Calculated properties

When GeMoSi₃Ti (#5) (under biaxial strain of -2.25% in the (001) plane) is calculated with DFT-PBEsol, the volume is 13.5 Å³ per atom.
When AlBNSb (#187) is calculated with revPBE+D3(BJ), the volume is 16.8 Å³ per atom.
When SnPbSeTe (Pmn21) is calculated with rev-vdW-DF2, the volume is 31.1 Å³ per atom.
We ran revTPSS on CCrNTi (#160) (under biaxial strain of +2% in the (0001) plane) (remark: not the ground state) and found that its density of states within about 0.2 eV of the Fermi level is 0.469 states/eV per atom, its mean Fermi velocity is 3.577 10⁵ m/s, its spin polarisation near the Fermi level is 39.02 %, its largest spin moment on one atom is 2.268 μB, its energy relative to the unstrained cell is 11.37 meV/atom and its mean in-plane stress, positive in tension is 10.48 GPa.
We ran DFT (LDA) on BaS₆Sn₂Sr (#187) (remark: doubtful: it includes the strain energy of another functional's geometry) and found that its formation energy is -1.10 eV per atom.
When N₄Ti₃Zr (#65) (under uniaxial strain of +3% in the [100] direction) is calculated with DFT-r2SCAN, the lattice constant a is 6.338 Å, the lattice constant b is 12.17 Å, the lattice constant c is 4.326 Å, the density is 5.789 g/cm³, the mean distance to the nearest neighbour is 2.143 Å and the shortest distance from Zr to its first shell of neighbours is 2.163 Å.
We ran DFT-PBE on CN₂NbW₂ (#8) and found that its density of states within about 0.2 eV of the Fermi level is 0.306 states/eV per atom.
We ran DFT (LDA) on rock-salt tantalum carbide (under biaxial strain of +1.5% in the (110) plane) and found that its density of states within about 0.2 eV of the Fermi level is 0.320 states/eV per atom and its mean Fermi velocity is 9.289 10⁵ m/s.